Simulation summary

harmonic transition-state theory on rev-vdW-DF2 run on N–O bond cleavage in adsorbed NO, leaving N* and O*, on NiSi2(111) with Si termination (remark: this method missed its lab check on barriers) finished: log10 of the reverse rate coefficient in s⁻¹ per surface site at 300 °C, for unit coverages of the reacting species = -1.4
harmonic transition-state theory on RPBE//rev-vdW-DF2 run on *CH2OH → *HCHO + *H on NbSi2(10-12) (Si-terminated) (remark: the surface itself rearranges) finished: log10 of the reverse rate coefficient in s⁻¹ per surface site at 300 °C, for unit coverages of the reacting species = 1.7
harmonic transition-state theory on RPBE//rev-vdW-DF2 run on the reaction Mo(OH)Cl4* → MoCl4* + OH* on Si-terminated tetragonal MoSi2(112) (remark: no saddle was found on the path; further bonds break past the saddle) finished: log10 of the reverse rate coefficient in s⁻¹ per surface site at 300 °C, for unit coverages of the reacting species = 7.9
harmonic transition-state theory on RPBE//rev-vdW-DF2 run on reaction ScBr* → Sc* + Br* on Al/Sc-terminated Al3Sc(111) precovered with 12.1 N per nm², 1.16 nm² cell (remark: the surface itself rearranges; the layer rearranges into a higher form than its reference, and a lower one may exist; the layer rearranges into a lower form than its reference; an adsorbed state may be short-lived; the layer has a lower arrangement that the search missed; the barrier may be too high, as the path starts above the reactants' lowest state; the saddle has no imaginary mode on a rigid slab; may include a further rebuilding of the surface) finished: log10 of the reverse rate coefficient in s⁻¹ per surface site at 300 °C, for unit coverages of the reacting species = 4.1